Simulation summary

Ga-site vacancy close to the Al2O3/GaN(0001) interface, d = 0.8 Å into GaN, interface 1: Ga-polar GaN(0001)/Al2O3; HISS (remark: one site in one model; a metastable level in HSE06; includes a wider rearrangement of the stack; the same calculation in HSE06 missed its lab check); thermodynamic charge transition level ε(-1/-2) referenced to the GaN valence band maximum 2.15 eV
V_Al near the interface of coherently strained Al0.5Ga0.5N on GaN(0001), interface 1 (Ga-polar (0001) GaN vs Al0.5Ga0.5N), 4.1 Å into Al0.5Ga0.5N, 4 N nearest neighbours; HISS (remark: one site in one model; the same calculation in HSE06 missed its lab check); thermodynamic charge transition level ε(0/-1) referenced to the GaN valence band maximum 1.69 eV; thermodynamic charge transition level ε(-1/-2) referenced to the GaN valence band maximum 2.24 eV; thermodynamic charge transition level ε(-2/-3) referenced to the GaN valence band maximum 2.58 eV
N vacancy with added F near the interface of Si3N4 on the polar faces of GaN, Si3N4/GaN interface #2 (N-polar, (000-1)), 1.4 Å on the amorphous Si3N4 side; HISS (remark: one site in one model; the same calculation in HSE06 missed its lab check); thermodynamic charge transition level ε(+2/0) referenced to the GaN valence band maximum 2.19 eV
a Ga vacancy near the interface of HfO2 on GaN(0001), 6.1 Å into the GaN from interface 1, the Ga face, (0001), of GaN against HfO2, at a site bonded to 4 N; TASK (remark: one site in one model; one charge is only metastable; the defect moves or rebonds away from this site; the same calculation in HSE06 missed its lab check); thermodynamic charge transition level ε(+4/+3) referenced to the GaN valence band maximum -0.27 eV
Ga-vacancy defect near the interface of a pseudomorphically strained Al0.25Ga0.75N epilayer on GaN(0001), interface 1 (Ga-polar (0001) GaN vs Al0.25Ga0.75N), 4.2 Å into Al0.25Ga0.75N, 4 N nearest neighbours; r²SCAN (remark: one site in one model; a metastable level in HSE06; a broken-symmetry spin state; the same calculation in HSE06 missed its lab check); thermodynamic charge transition level ε(+1/0) referenced to the GaN valence band maximum 0.02 eV
interstitial H in the near-interface region of the SiO2/GaN(1-100) system, within amorphous SiO2, 3.3 Å off interface 1, attached to 1 O in charge state q = +1, to 1 Si in charge state q = -1; HSE06 (remark: one site in one model; one charge is only metastable; its depth differs with its charge; this method missed its lab check); thermodynamic charge transition level ε(+1/0) referenced to the GaN valence band maximum 4.72 eV; (+1/0) charge transition level below the CBM of GaN -1.51 eV; trap energy ET − EV for the +1/0 transition, with respect to the a-SiO2 valence band 5.72 eV; CTL (+1/0) depth below the a-SiO2 CBM 1.75 eV
V_Ga + H near the Al2SiO5/GaN(0001) interface, d = 3.5 Å into GaN, interface 1: Ga-polar GaN(0001)/Al2SiO5; HISS (remark: one site in one model; the same calculation in HSE06 missed its lab check); thermodynamic charge transition level ε(-1/-2) referenced to the GaN valence band maximum 2.35 eV